Calculated properties

formula & case & method & remark & Ni 2p3/2 CLS relative to the substrate component [eV] \\
\hline
clean NiSi(010) (Pnma setting, b the shortest axis) & surface Ni atom (bonded to H and 5 Si, and to Ge of the adsorbate; 0.2 Å above the adsorbate-free surface's top heavy atom) beside intact adsorbed GeH4, surface concentration Γ = 0.89 nm⁻² & PBEsol ΔSCF on r²SCAN+rVV10 geometries & its lab check passed, but had no case like this; the thin slab distorts; the surface is metastable, as it has a lower form; partly dissociated, with a bond stretched by over 18%; at best metastable, as a reacted form is lower & -0.42 \\